First-principles data

Crystal & Space group & Case & Method & Remark & Shortest He-Ni distance [Å] & Distance of He from the nearest ideal Ni site [Å] \\
\hline
Ni$_{3}$Al & Pm$\bar{3}$m & He interstitial, ground-state configuration, He adjacent to 6 Ni & r2SCAN meta-GGA & run without spin, though r2SCAN would give the crystal moments & 1.75 & 1.62 \\